RPBE predicts that cubic Ag₃CdNiSe₄ [P-43m] (AFM, alternating (001) planes) has a volume of 26 Å³/atom.

GGA-PBEsol predicts that In2Ga2P3Sb [Amm2] (+1% biaxial strain in the (010) plane) has a volume of 25 Å³/atom.

GGA-PBE predicts that rhombohedral CrMoN₂ [R-3m] (remark: not the ground state) has a net magnetic moment of 0.7 μB/atom.

HSE06@PBE gives tetragonal MoO₆W [P4mm] a theoretical band gap of 1.8 eV.